Relaxed structures from a DFT study of N on O's site near the interface of amorphous HfO2 on amorphous InGaZn4O7

They can include metastable forms and reference structures, such as a clean host or a free molecule. Learned potentials proposed many of the starting structures, and made any amorphous part.

A periodic cell (Ga11Hf40In11NO156Zn44, charge +2, net moment 1 μB), relaxed in r2SCAN:
263
Lattice="11 0 0 0 11 0 0 0 26.5684" pbc="T T T"
N 4.969 8.459 0.222
O 10.972 7.184 0.6
O 2.911 6.566 0.703
O 6.194 8.559 0.796
In 1.39 2.522 0.866
O 9.535 9.502 0.923
Zn 0.035 10.78 1.009
Zn 7.376 6.865 1.133
O 6.092 5.441 1.322
O 1.84 9.946 1.335
Zn 5.806 1.806 1.469
O 1.277 4.494 1.477
O 5.277 10.905 1.474
Zn 2.626 8.279 1.64
In 7.812 10.518 1.626
Zn 3.34 0.067 1.97
O 10.781 1.55 2.028
Zn 4.384 5.983 2.01
Zn 10.096 7.935 2.21
O 7.702 1.444 2.382
O 2.592 1.805 2.452
O 5.326 3.206 2.642
O 8.845 4.111 2.693
Zn 6.868 4.302 2.742
O 8.359 7.237 2.745
Ga 9.238 2.345 2.811
O 4.104 7.754 2.885
Zn 5.295 9.191 2.877
Zn 1.395 5.165 3.233
O 6.992 9.901 3.529
O 3.389 5.384 3.626
Zn 0.94 1.806 3.695
O 0.061 6.519 3.653
In 3.651 3.192 3.764
O 10.221 9.18 3.913
O 4.021 10.529 3.909
In 8.98 5.722 4.134
Zn 5.794 0.358 4.367
O 1.642 3.502 4.421
O 9.928 1.865 4.533
O 2.145 8.369 4.537
O 7.037 4.888 4.633
Zn 8.214 8.794 4.603
Ga 3.515 6.968 4.697
Zn 10.156 10.943 4.747
Ga 0.364 7.959 4.777
O 1.288 0.303 5.071
O 4.965 2.067 5.06
Ga 2.749 10.035 5.124
Zn 6.316 3.374 5.506
O 5.032 7.411 5.648
O 8.245 7.206 5.669
Zn 1.008 4.694 5.912
O 10.015 4.971 5.857
Zn 9.539 3.078 6.121
Zn 6.484 6.159 6.11
O 8.852 10.341 6.07
O 2.378 6.104 6.228
O 6.013 10.847 6.315
Ga 1.17 1.373 6.625
O 0.073 7.927 6.578
O 7.745 2.415 6.71
Zn 5.34 8.986 6.742
Zn 4.668 1.273 6.795
O 3.313 9.538 6.839
Ga 7.681 0.5 6.926
O 0.452 3.021 6.92
O 5.316 4.522 6.882
In 9.434 6.581 7.339
O 2.83 1.15 7.389
Zn 10.215 9.573 7.396
Zn 3.678 5.295 7.513
Zn 1.936 7.656 7.583
O 0.02 0.359 7.655
O 7.6 5.535 7.961
O 6.327 8.346 8.325
In 6.556 3.667 8.427
Ga 2.662 10.481 8.447
O 5.219 2.021 8.501
O 7.685 0.273 8.731
Zn 0.624 3.895 8.725
O 10.691 5.592 8.718
O 9.386 8.395 8.744
O 3.444 6.923 8.829
O 1.399 9.151 8.771
O 2.589 4.166 8.882
Zn 3.297 2.374 9.209
Ga 0.214 0.942 9.413
Zn 4.627 8.364 9.443
Zn 5.732 0.565 9.648
In 6.736 6.469 9.614
O 4.181 10.261 9.575
O 2.019 0.793 9.807
O 10.654 2.611 9.808
In 7.701 9.356 9.793
O 5.327 4.911 10.013
In 10.946 8.964 10.325
Zn 8.273 1.372 10.413
O 7.361 3.136 10.4
O 10.083 10.893 10.357
In 3.272 5.532 10.454
Ga 10.293 5.933 10.46
O 6.053 8.019 10.841
O 8.438 6.131 10.869
O 4.073 2.103 11.025
O 0.57 7.123 11.036
O 6.911 0 11.088
Zn 5.569 3.371 11.362
In 3.314 0 11.52
O 8.946 8.878 11.492
Zn 8.426 4.277 11.631
O 10.429 4.567 11.714
Zn 10.78 2.639 11.77
O 1.571 9.808 11.901
O 2.294 4.603 12.083
O 3.714 6.916 12.071
Zn 2.07 7.974 12.166
Zn 9.406 10.645 12.235
O 9.087 1.617 12.281
Zn 2.755 2.677 12.404
Zn 8.308 7.396 12.542
Ga 5.168 7.967 12.567
O 4.706 9.757 12.568
Zn 6.373 10.797 12.937
O 1.025 1.838 12.977
Zn 0.571 5.455 13.067
O 5.148 4.025 13.16
O 3.72 0.961 13.448
O 6.55 7.037 13.402
O 8.192 4.119 13.559
Zn 3.492 5.131 13.616
Zn 1.039 10.89 13.691
O 6.549 1.627 13.776
O 1.393 7.13 13.764
Ga 8.279 2.287 13.854
O 9.56 6.676 13.869
O 10.211 9.993 13.864
Zn 6.491 5.096 13.966
Zn 10.75 8.142 14.31
O 7.162 9.598 14.271
O 2.967 3.225 14.404
O 10.947 4.287 14.638
Zn 4.079 10.28 14.589
Hf 4.817 2.246 14.675
O 4.521 8.222 14.707
O 2.184 9.748 14.871
Hf 1.15 2.712 14.992
O 9.323 1.541 15.174
Hf 9.293 5.274 15.334
O 3.12 5.775 15.437
Hf 2.58 7.731 15.401
Hf 8.743 10.344 15.355
Hf 6.513 7.854 15.507
O 0.984 0.881 15.62
O 7.274 5.905 15.602
O 4.768 0.696 16.014
O 5.134 3.781 16.038
O 0.645 7.965 16.142
O 8.472 8.357 16.097
O 8.22 3.776 16.24
O 7.536 0.481 16.531
O 10.242 10.021 16.618
O 1.861 3.323 16.823
Hf 1.31 10.284 16.858
O 5.389 6.562 17.012
O 5.878 9.105 16.997
Hf 3.415 4.643 17.109
O 9.824 6.034 17.129
Hf 8.753 2.069 17.21
O 2.901 8.768 17.183
Hf 6.615 4.722 17.364
Hf 10.086 8.049 17.434
Hf 5.852 0.069 17.651
O 1.963 0.679 18.1
O 10.277 3.518 18.075
Hf 4.479 7.93 18.171
O 10.172 1.038 18.299
O 7.267 2.868 18.329
O 2.987 6.219 18.331
Hf 0.936 2.296 18.514
O 4.909 4.264 18.505
O 0.323 9.388 18.642
O 7.705 5.84 18.769
O 8.752 8.653 18.912
O 7.514 0.277 18.993
O 4.743 9.871 18.971
O 5.106 1.483 19.213
O 2.337 3.779 19.248
Hf 9.6 5.1 19.182
O 0.315 6.834 19.35
Hf 9.379 10.597 19.555
O 5.623 7.386 19.819
Hf 4.207 3.212 20.084
Hf 1.879 5.665 20.074
Hf 7.67 7.603 20.227
Hf 7.226 1.978 20.282
O 8.658 3.635 20.391
Hf 1.07 8.746 20.359
O 0.65 1.982 20.53
O 2.414 10.276 20.607
Hf 4.373 10.949 20.567
O 2.758 7.559 20.653
O 8.994 1.112 20.84
O 10.97 4.661 20.75
O 9.014 6.38 20.948
O 5.913 3.376 21.135
O 10.897 10.327 21.054
O 3.354 1.647 21.204
O 3.612 5.012 21.194
O 8.396 9.495 21.298
O 6.195 0.495 21.414
Hf 10.025 2.725 21.562
Hf 4.709 7.351 21.654
Hf 1.6 0.703 21.841
O 4.752 9.405 21.892
O 6.755 7.932 22.116
O 10.985 7.968 22.089
O 1.417 5.938 22.361
Hf 10.259 5.877 22.453
O 5.792 5.865 22.647
Hf 6.709 9.978 22.601
O 7.908 2.517 22.704
Hf 9.958 9.847 22.861
O 10.862 1.143 22.963
O 1.806 3.264 23.003
Hf 6.567 4.05 22.974
Hf 3.002 4.722 23.137
O 1.565 9.734 23.061
O 10.342 3.921 23.207
O 3.586 7.165 23.372
O 8.321 5.478 23.483
Hf 1.578 7.72 23.479
O 8.323 10.856 23.554
O 4.651 3.519 23.671
O 2.375 0.974 23.819
O 8.889 8.233 23.794
Hf 7.133 7.07 24.064
O 5.722 0.692 24.254
O 6.134 8.95 24.446
Hf 0.551 2.488 24.481
Hf 7.812 1.504 24.602
O 0.052 6.757 24.564
Hf 4.013 1.949 24.848
O 10.807 9.668 24.837
Zn 9.143 4.138 24.896
O 7.186 3.55 24.981
O 2.527 5.609 24.958
O 9.564 2.101 25.13
Hf 1.838 10.448 25.06
O 5.629 6.099 25.238
O 2.386 8.471 25.274
Hf 3.917 7.068 25.503
O 2.367 2.905 25.631
Hf 9.84 8.106 25.673
O 3.669 0.061 25.834
O 10.967 4.129 25.754
Hf 5.588 10.344 25.877
O 8.144 7.059 25.952
O 0.79 0.891 26.084
Zn 5.899 4.351 26.242
O 7.362 0.273 26.286
O 5.081 2.575 26.41
Hf 1.06 5.662 26.412

A periodic cell (Ga11Hf40In11NO156Zn44, charge +2, net moment 1 μB), relaxed in r2SCAN:
263
Lattice="11 0 0 0 11 0 0 0 26.5684" pbc="T T T"
O 0.006 7.157 0.543
N 3.981 8.361 0.644
O 3.554 7.021 0.708
O 9.702 9.517 0.84
In 1.443 2.64 0.852
O 6.633 8.909 0.896
Zn 7.386 7.076 1.119
Zn 0.15 10.84 1.062
O 6.224 5.519 1.328
Zn 5.938 1.805 1.446
O 1.598 4.698 1.351
O 5.17 10.975 1.494
In 7.959 10.455 1.585
O 1.774 10.081 1.782
O 10.877 1.684 1.982
Zn 3.338 0.218 2.069
O 7.83 1.434 2.226
Zn 4.651 6.067 2.232
Zn 10.195 7.938 2.178
Zn 2.821 8.675 2.441
O 2.628 1.961 2.453
O 5.424 3.234 2.601
Zn 5.552 9.145 2.587
O 8.931 4.144 2.687
Zn 6.97 4.327 2.712
Ga 9.297 2.372 2.766
O 8.444 7.29 2.762
Zn 1.494 5.222 3.176
O 4.403 7.76 3.228
O 0.134 6.538 3.627
O 7.07 9.99 3.572
Zn 0.988 1.864 3.704
O 3.486 5.416 3.665
In 3.744 3.243 3.756
O 10.267 9.196 3.904
O 3.981 10.551 3.94
In 9.034 5.755 4.126
Zn 5.769 0.25 4.391
O 1.685 3.586 4.381
O 9.964 1.878 4.493
O 2.202 8.376 4.483
O 7.088 4.9 4.63
Zn 8.25 8.791 4.559
Zn 10.177 10.957 4.736
Ga 0.399 7.976 4.766
Ga 3.622 6.933 4.856
O 5.019 2.054 5.026
O 1.292 0.336 5.08
Ga 2.749 10.074 5.176
Zn 6.376 3.361 5.478
O 8.3 7.225 5.671
Zn 1.042 4.714 5.887
O 10.053 4.991 5.85
O 5.037 7.297 5.967
Zn 9.573 3.09 6.091
O 8.897 10.361 6.083
Zn 6.577 6.124 6.161
O 2.415 6.117 6.254
O 6.017 10.841 6.368
Ga 1.192 1.383 6.643
O 0.136 7.95 6.568
O 7.785 2.415 6.7
Zn 4.699 1.328 6.784
Zn 5.388 8.996 6.798
Ga 7.708 0.502 6.926
O 0.484 3.036 6.899
O 5.342 4.451 6.879
O 3.29 9.494 6.859
In 9.479 6.599 7.339
O 2.864 1.133 7.377
Zn 10.246 9.585 7.392
Zn 3.759 5.328 7.533
Zn 1.987 7.684 7.604
O 0.059 0.362 7.676
O 7.622 5.546 7.958
In 6.586 3.658 8.428
O 6.381 8.369 8.386
O 5.242 2.016 8.514
Ga 2.678 10.486 8.458
O 7.717 0.286 8.736
Zn 0.657 3.903 8.712
O 10.709 5.591 8.72
O 9.431 8.401 8.743
O 1.425 9.155 8.803
O 2.619 4.172 8.876
O 3.473 6.93 8.859
Zn 3.328 2.384 9.214
Ga 0.237 0.949 9.43
Zn 4.653 8.367 9.484
Zn 5.758 0.546 9.633
In 6.749 6.474 9.622
O 4.199 10.26 9.58
O 2.045 0.804 9.811
O 10.684 2.624 9.802
In 7.742 9.363 9.8
O 5.341 4.912 10.008
In 10.967 8.966 10.336
Zn 8.281 1.378 10.412
O 7.375 3.144 10.401
O 10.104 10.898 10.369
In 3.281 5.527 10.461
Ga 10.305 5.934 10.46
O 8.451 6.139 10.867
O 6.055 8 10.88
O 4.083 2.111 11.035
O 0.584 7.119 11.041
O 6.927 10.994 11.088
Zn 5.579 3.374 11.358
In 3.325 0.004 11.519
O 8.963 8.877 11.499
Zn 8.43 4.289 11.634
O 10.428 4.572 11.718
Zn 10.783 2.649 11.764
O 1.583 9.806 11.907
O 2.286 4.598 12.079
O 3.713 6.894 12.103
Zn 2.077 7.969 12.172
Zn 9.415 10.654 12.236
O 9.09 1.624 12.274
Zn 2.751 2.678 12.399
Zn 8.298 7.4 12.542
Ga 5.163 7.96 12.591
O 4.703 9.755 12.574
Zn 6.375 10.787 12.93
O 1.02 1.839 12.971
Zn 0.573 5.452 13.07
O 5.145 4.021 13.158
O 3.702 0.959 13.448
O 6.551 7.028 13.418
O 8.185 4.12 13.558
Zn 3.493 5.138 13.603
Zn 1.044 10.888 13.683
O 6.541 1.621 13.765
Ga 8.268 2.287 13.84
O 1.381 7.131 13.766
O 9.545 6.676 13.876
O 10.209 9.993 13.866
Zn 6.484 5.091 13.974
Zn 10.74 8.14 14.301
O 7.153 9.59 14.27
O 2.959 3.226 14.405
O 10.937 4.282 14.636
Zn 4.075 10.276 14.585
Hf 4.809 2.242 14.663
O 4.512 8.212 14.7
O 2.182 9.745 14.873
Hf 1.143 2.708 14.982
O 9.303 1.532 15.163
Hf 9.283 5.271 15.333
Hf 8.73 10.344 15.345
O 3.108 5.772 15.427
Hf 2.569 7.727 15.4
Hf 6.501 7.842 15.512
O 0.966 0.875 15.605
O 7.263 5.898 15.613
O 4.76 0.689 16.003
O 5.115 3.769 16.029
O 0.631 7.974 16.139
O 8.457 8.357 16.099
O 8.206 3.771 16.232
O 7.529 0.469 16.536
O 10.221 10.028 16.619
O 1.839 3.32 16.822
Hf 1.293 10.279 16.847
O 5.366 6.55 17.013
O 5.859 9.094 16.993
Hf 3.403 4.63 17.087
O 9.822 6.034 17.127
Hf 8.738 2.07 17.192
O 2.89 8.754 17.182
Hf 6.6 4.71 17.367
Hf 10.063 8.048 17.422
Hf 5.837 0.055 17.639
O 1.931 0.686 18.082
O 10.251 3.517 18.07
Hf 4.455 7.911 18.176
O 10.14 1.039 18.303
O 7.24 2.832 18.314
O 2.969 6.194 18.32
Hf 0.909 2.3 18.511
O 4.882 4.245 18.502
O 0.304 9.376 18.626
O 7.686 5.785 18.744
O 8.745 8.634 18.925
O 7.476 0.244 19.005
O 4.721 9.859 18.952
O 5.082 1.472 19.21
Hf 9.561 5.099 19.176
O 2.304 3.764 19.262
O 0.298 6.823 19.377
Hf 9.351 10.591 19.534
O 5.653 7.417 19.826
Hf 4.178 3.208 20.086
Hf 1.87 5.652 20.075
Hf 7.196 1.963 20.267
Hf 7.665 7.68 20.313
Hf 1.041 8.723 20.338
O 8.629 3.605 20.383
O 0.609 1.974 20.528
O 2.371 10.278 20.503
Hf 4.322 10.942 20.526
O 2.761 7.559 20.582
O 10.93 4.643 20.761
O 8.956 1.08 20.854
O 8.966 6.375 20.955
O 10.859 10.308 21.035
O 5.891 3.357 21.127
O 3.307 1.634 21.182
O 3.593 5.005 21.202
O 8.328 9.486 21.292
O 6.148 0.48 21.419
Hf 9.982 2.7 21.565
Hf 4.69 7.351 21.623
Hf 1.568 0.659 21.794
O 4.667 9.42 21.891
O 10.907 7.976 22.082
O 6.674 7.992 22.225
O 1.397 5.95 22.347
Hf 10.256 5.835 22.425
O 5.745 5.847 22.627
O 7.867 2.496 22.71
Hf 6.515 10.061 22.712
Hf 9.831 9.849 22.805
O 1.686 9.723 22.95
O 10.848 1.118 22.951
Hf 6.541 4.028 22.969
O 1.789 3.358 23.075
O 10.307 3.89 23.221
Hf 3.038 4.767 23.183
O 3.505 7.173 23.274
Hf 1.502 7.749 23.443
O 8.282 5.452 23.454
O 8.241 10.851 23.563
O 4.639 3.455 23.657
O 2.352 1.005 23.769
O 8.774 8.289 23.839
Hf 7.14 7.011 24.083
O 5.709 0.479 24.248
Hf 0.562 2.433 24.461
O 10.983 6.695 24.51
Hf 7.783 1.496 24.646
O 5.697 8.695 24.659
O 10.84 9.585 24.667
Hf 4.027 1.886 24.859
Zn 9.122 4.098 24.889
O 7.178 3.539 24.988
O 2.644 5.696 25.044
Hf 1.833 10.429 24.954
O 9.557 2.057 25.121
O 5.633 6.042 25.242
O 2.268 8.437 25.221
Hf 4.095 7.311 25.282
O 2.398 2.87 25.613
Hf 9.841 8.113 25.667
O 10.958 4.082 25.79
O 3.652 10.968 25.795
O 8.198 6.985 25.925
O 0.829 0.845 26.045
Hf 5.562 10.228 26.082
O 7.281 0.303 26.286
Zn 5.892 4.364 26.286
Hf 1.024 5.66 26.252
O 5.125 2.535 26.376

A periodic cell (Ga11Hf40In11NO156Zn44, charge +3), relaxed in r2SCAN:
263
Lattice="11 0 0 0 11 0 0 0 26.5684" pbc="T T T"
O 0.03 7.16 0.548
N 4.253 8.465 0.606
O 3.9 7.246 0.675
In 1.406 2.663 0.863
O 6.465 8.814 0.863
O 9.65 9.506 0.858
Zn 0.117 10.83 1.046
Zn 7.372 7.037 1.102
O 1.632 4.736 1.35
O 6.182 5.508 1.34
Zn 5.921 1.84 1.459
O 5.212 10.998 1.473
O 1.826 10.013 1.606
In 7.88 10.427 1.597
Zn 3.345 0.223 1.944
O 10.854 1.662 1.982
O 7.797 1.417 2.243
Zn 10.178 7.913 2.183
O 2.598 1.925 2.442
Zn 4.699 6.01 2.378
O 5.38 3.254 2.619
Zn 2.684 8.738 2.637
Zn 5.441 9.162 2.627
O 8.913 4.124 2.688
Zn 6.964 4.293 2.708
O 8.421 7.271 2.734
Ga 9.272 2.348 2.772
Zn 1.467 5.223 3.18
O 4.268 7.752 3.213
O 0.115 6.547 3.633
O 7.014 9.948 3.552
Zn 0.957 1.849 3.706
O 3.466 5.394 3.726
In 3.697 3.211 3.767
O 10.246 9.196 3.904
O 3.933 10.503 3.891
In 8.995 5.751 4.127
Zn 5.726 0.247 4.381
O 1.641 3.579 4.363
O 9.943 1.865 4.497
O 7.046 4.897 4.617
O 2.144 8.395 4.566
Zn 8.219 8.813 4.6
Ga 0.337 7.968 4.802
Zn 10.159 10.951 4.754
Ga 3.564 6.919 4.91
O 4.979 2.032 5.024
O 1.28 0.34 5.085
Ga 2.746 10.105 5.221
Zn 6.337 3.355 5.476
O 8.275 7.219 5.663
O 10.018 4.986 5.843
Zn 1.005 4.705 5.888
O 5.029 7.312 5.929
Zn 9.543 3.086 6.094
O 8.864 10.341 6.077
Zn 6.544 6.115 6.167
O 2.376 6.106 6.281
O 6 10.836 6.342
O 0.089 7.933 6.598
Ga 1.164 1.386 6.654
O 7.755 2.409 6.685
Zn 4.681 1.312 6.795
Zn 5.373 8.991 6.813
Ga 7.683 0.497 6.924
O 0.457 3.039 6.899
O 5.314 4.447 6.875
O 3.317 9.52 6.875
O 2.838 1.131 7.374
In 9.441 6.591 7.35
Zn 10.218 9.585 7.42
Zn 3.728 5.298 7.557
O 0.013 0.372 7.67
Zn 1.92 7.639 7.663
O 7.594 5.54 7.953
In 6.562 3.654 8.43
O 6.36 8.357 8.388
O 5.223 2.009 8.513
Ga 2.668 10.481 8.47
O 7.693 0.278 8.73
Zn 0.634 3.899 8.719
O 10.703 5.597 8.715
O 9.4 8.393 8.755
O 1.39 9.165 8.789
O 2.598 4.163 8.885
O 3.445 6.923 8.865
Zn 3.309 2.377 9.224
Ga 0.218 0.945 9.43
Zn 4.637 8.357 9.492
Zn 5.742 0.549 9.649
In 6.738 6.466 9.632
O 4.185 10.253 9.591
O 2.027 0.801 9.809
O 10.667 2.62 9.806
In 7.72 9.359 9.811
O 5.325 4.905 10
Zn 8.278 1.376 10.408
O 7.368 3.141 10.397
In 10.949 8.966 10.351
O 10.082 10.895 10.364
In 3.268 5.52 10.471
Ga 10.301 5.933 10.46
O 8.446 6.132 10.866
O 6.048 7.999 10.883
O 4.081 2.1 11.033
O 0.589 7.116 11.026
O 6.923 10.994 11.091
Zn 5.577 3.367 11.358
In 3.317 -0.001 11.527
O 8.956 8.874 11.507
Zn 8.43 4.282 11.636
O 10.428 4.571 11.716
Zn 10.786 2.647 11.769
O 1.573 9.803 11.902
O 2.285 4.588 12.086
O 3.711 6.892 12.102
Zn 2.075 7.968 12.167
Zn 9.402 10.655 12.239
O 9.091 1.626 12.273
Zn 2.761 2.672 12.411
Zn 8.295 7.392 12.546
Ga 5.159 7.958 12.6
O 4.702 9.755 12.576
Zn 6.375 10.783 12.933
O 1.026 1.839 12.977
Zn 0.574 5.448 13.071
O 5.149 4.016 13.154
O 3.708 0.964 13.448
O 6.548 7.021 13.42
O 8.191 4.119 13.563
Zn 3.503 5.14 13.594
Zn 1.039 10.89 13.686
O 6.55 1.616 13.765
Ga 8.276 2.286 13.842
O 1.379 7.13 13.76
O 9.549 6.674 13.873
O 10.209 9.996 13.866
Zn 6.487 5.083 13.982
Zn 10.739 8.143 14.291
O 7.157 9.587 14.27
O 2.972 3.228 14.422
O 10.947 4.282 14.64
Zn 4.078 10.277 14.587
Hf 4.821 2.238 14.663
O 4.515 8.212 14.697
O 2.184 9.748 14.868
Hf 1.151 2.708 14.986
O 9.311 1.535 15.165
Hf 9.294 5.271 15.334
Hf 8.733 10.346 15.344
O 3.124 5.776 15.411
Hf 2.569 7.728 15.389
Hf 6.506 7.84 15.508
O 0.971 0.878 15.613
O 7.275 5.899 15.617
O 4.764 0.688 16.004
O 5.149 3.772 16.023
O 0.632 7.98 16.131
O 8.462 8.358 16.098
O 8.221 3.776 16.243
O 7.531 0.477 16.531
O 10.221 10.035 16.625
O 1.853 3.317 16.829
Hf 1.299 10.28 16.844
O 5.375 6.548 17.012
O 5.861 9.093 16.988
Hf 3.425 4.619 17.055
O 9.834 6.034 17.132
Hf 8.749 2.068 17.194
O 2.891 8.752 17.175
Hf 6.614 4.718 17.37
Hf 10.066 8.052 17.409
Hf 5.845 0.052 17.633
O 1.947 0.677 18.088
O 10.272 3.516 18.077
Hf 4.452 7.913 18.165
O 10.158 1.042 18.305
O 7.261 2.846 18.324
O 2.968 6.173 18.287
Hf 0.931 2.294 18.512
O 4.894 4.244 18.496
O 0.317 9.371 18.626
O 7.709 5.812 18.763
O 8.763 8.643 18.923
O 7.498 0.252 18.996
O 4.733 9.855 18.951
O 5.097 1.471 19.21
Hf 9.59 5.095 19.175
O 2.321 3.748 19.278
O 0.322 6.82 19.391
Hf 9.373 10.594 19.527
O 5.672 7.398 19.794
Hf 1.909 5.652 20.042
Hf 4.194 3.2 20.078
Hf 7.215 1.962 20.261
Hf 7.686 7.639 20.266
Hf 1.065 8.713 20.326
O 8.648 3.611 20.395
O 0.629 1.967 20.537
O 2.812 7.561 20.513
O 2.396 10.266 20.517
Hf 4.346 10.937 20.527
O 10.962 4.636 20.764
O 8.975 1.078 20.855
O 9.009 6.375 20.949
O 10.885 10.303 21.032
O 5.906 3.355 21.127
O 3.329 1.628 21.196
O 3.614 5.02 21.198
O 8.347 9.491 21.301
O 6.174 0.475 21.412
Hf 10.001 2.693 21.562
Hf 4.715 7.341 21.577
Hf 1.591 0.65 21.793
O 4.715 9.4 21.867
O 10.93 7.991 22.1
O 6.718 7.952 22.175
Hf 10.299 5.825 22.403
O 1.422 5.989 22.355
O 5.739 5.848 22.643
O 7.885 2.49 22.718
Hf 6.588 10.022 22.656
Hf 9.86 9.859 22.798
O 10.866 1.106 22.957
Hf 6.558 4.027 22.956
O 1.72 9.737 22.977
O 1.826 3.405 23.121
O 10.333 3.885 23.224
Hf 3.071 4.817 23.182
O 3.505 7.203 23.231
O 8.304 5.443 23.431
Hf 1.493 7.772 23.482
O 8.263 10.847 23.566
O 4.657 3.491 23.669
O 2.35 1.03 23.788
O 8.795 8.297 23.845
Hf 7.191 7.001 24.047
O 5.719 0.527 24.256
Hf 0.575 2.437 24.457
O 10.994 6.688 24.53
Hf 7.789 1.494 24.634
O 5.748 8.746 24.566
O 10.89 9.545 24.677
Hf 4.019 1.937 24.856
Zn 9.13 4.084 24.881
O 7.186 3.549 24.985
Hf 1.847 10.451 24.977
O 9.565 2.055 25.115
O 2.687 5.766 25.076
O 5.662 6.085 25.237
Hf 4.179 7.398 25.155
O 2.36 8.47 25.253
O 2.394 2.892 25.643
Hf 9.844 8.111 25.684
O 3.658 0.023 25.818
O 10.956 4.067 25.813
O 8.204 6.982 25.924
Hf 5.564 10.284 26.01
O 0.823 0.851 26.057
Hf 1.023 5.652 26.228
O 7.322 0.249 26.277
Zn 5.884 4.384 26.258
O 5.132 2.558 26.382
